Simulation summary

RPBE//rev-vdW-DF2 run on the reaction CH3C* → CH3* + C* on Ru(10-11) finished: forward activation barrier from the adsorbed reactant = 1.35 eV